Simulation summary

Task: estimate the MACE-MPA-0 (machine-learned potential) result for LaAg₃AuIn [R3m].
Answer: enthalpy of formation -0.34 eV per atom

Task: estimate the DFT (r2SCAN) result for Hf₃Si [Pm3̄m].
Answer: enthalpy of formation -0.29 eV per atom